Q: What does GGA-PBEsol give for diffusion of germanium in bulk rhodium (remark: the same calculation in r2SCAN missed its lab check)?
A: The energy of substitutional Ge relative to the lowest-energy Ge configuration there is 0.00 eV and the ΔE(Ge_Rh–V_Rh) vs. the lowest-energy Ge configuration there is 1.82 eV.